We ran HSE on Pd on Hf's site in monoclinic HfO2 (P21/c) (charge +1, spin 1/2, about C1 symmetry, nucleus: O with 3 Hf at 2.04 to 2.18 Å, 2.72 Å from the atom with the most spin) and found that its atomic p spin population ρ_p (PAW sphere) is 0.047 electrons.
We ran HSE on Mg on Al's site next to N on O's site in theta-Al2O3 (C2/m) (charge +1, spin 1/2, on the O site with 3 Al at a mean 1.83 Å and the Al site with 6 O at a mean 1.93 Å, about C1 symmetry, nucleus: O with 1 N at 1.38 Å and 2 Al at 1.86 to 2.23 Å, 1.38 Å from the atom with the most spin) and found that its atomic p spin population ρ_p (PAW sphere) is 0.153 electrons.